PBE0-D3(BJ) gives the gas-phase reaction ScEt3 + NH3 → ScEt2(NH2) + C2H6 (remark: not checked against measurements; the reactants first form a complex; the barrier from the reactants' complex may be much higher) a single-step enthalpy barrier at 298 K from separated reactants of -53.7 kJ/mol and an activation entropy at 298 K and 1 bar for a single step, relative to separated reactants of -154 J/(mol K).
PW6B95-D3(BJ)//ωB97X-D3(BJ) gives the homogeneous gas-phase protolytic reaction between HfI4 and N2H4 producing Hf(NH2NH)I3 and HI (remark: the same calculation in ωB97M-V missed its lab check on activation energies; the saddle lies below the separated products) a ΔH‡(298 K) relative to separated reactants on the singlet surface of -4.0 kJ/mol.
r2SCAN-D4//ωB97X-D3(BJ) gives the gas-phase oxidative addition MoCp2 + CH4 → MoH(CH3)Cp2 (remark: the same calculation in ωB97M-V missed its lab check on activation energies) a ΔH‡(298 K) relative to separated reactants on the singlet surface of 47.9 kJ/mol.
ωB97M-V//ωB97X-D3(BJ) predicts that the gas-phase reaction CoCp(CO) + Si(NH2)(OSiH3)3 → CoH(NHSi(OSiH3)3)Cp(CO) (second reactant: a molecular model of an amino group on oxide; surface modeled: silicon oxynitride) (remark: not checked against measurements) has a ΔH‡(298 K) relative to separated reactants on the singlet surface of 76.3 kJ/mol.
PBE0-D3(BJ) predicts that the gas-phase reaction Sc(Me-amd)Cp2 → Sc(CH3)Cp2 + CH3NCNCH3 (Me-amd: N,N'-dimethylacetamidinate) (remark: the same calculation in ωB97M-V missed its lab check on main-group barriers; the saddle lies below the separated products; a bond opens before this saddle, over an unknown barrier) has a ΔH‡(298 K), single step of 243.2 kJ/mol and an activation entropy at 298 K and 1 bar (one step) of -8 J/(mol K).
ωB97M(2)//PBE0-D3(BJ) predicts that the gas-phase reaction Ti(NiPr2)4 → Ti(NHiPr)(NiPr2)3 + propene (remark: not checked against measurements) has a one-step activation enthalpy at 298 K of 285.0 kJ/mol.
PBE0-D3(BJ)//ωB97X-D3(BJ) gives the gas-phase oxidative addition of NH3 to IrCl(CO)3 to form IrH(NH2)Cl(CO)3 (remark: the same calculation in ωB97M-V missed its lab check on activation energies) a ΔH‡(298 K) relative to separated reactants on the singlet surface of 160.5 kJ/mol.
r2SCAN-D4//PBE0-D3(BJ) predicts that the gas-phase reaction Y(EtCp)3 + NH3 → Y(EtCp)2(NH2) + EtCpH (remark: not checked against measurements; the saddle lies below the separated products; the barrier from the reactants' complex may be much higher) has a single-step enthalpy barrier at 298 K from separated reactants of 38.2 kJ/mol.
PBE0-D3(BJ) gives the gas-phase reaction SiH3CH3 → SiHCH3 + H2 (remark: the same calculation in ωB97M-V missed its lab check on main-group barriers; the saddle lies below the separated products) a ΔH‡(298 K), single step of 242.5 kJ/mol and an activation entropy at 298 K and 1 bar (one step) of 17 J/(mol K).
ωB97M-V//ωB97X-D3(BJ) gives the gas-phase oxidative addition Ru(CH3)Cp(CO) + SiH2Cl2 → Ru(SiH2Cl)(CH3)CpCl(CO) (remark: this method missed its lab check on activation energies; part of the path wasn't followed, so the barrier may be higher) a ΔH‡(298 K) relative to separated reactants on the singlet surface of -44.8 kJ/mol.
CCSD(T)//PBE0-D3(BJ) predicts that the gas-phase reaction Ti(NMe2)4 + NH3 → Ti(NH2)(NMe2)3 + HNMe2 (remark: not checked against measurements; the barrier from the reactants' complex may be much higher) has a single-step enthalpy barrier at 298 K from separated reactants of 48.2 kJ/mol.
ωB97M-V//PBE0-D3(BJ) gives the gas-phase reaction Hf(MeCp)2Me(OMe) → Hf(MeCp)2HMe + HCHO (remark: not checked against measurements) a one-step activation enthalpy at 298 K of 235.3 kJ/mol, an activation Gibbs energy ΔG‡ at 298 K and 1 bar for a single step of 242 kJ/mol, an activation Gibbs energy ΔG‡ at 500 K and 1 bar for a single step of 244 kJ/mol and an activation Gibbs energy ΔG‡ at 700 K and 1 bar for a single step of 246 kJ/mol.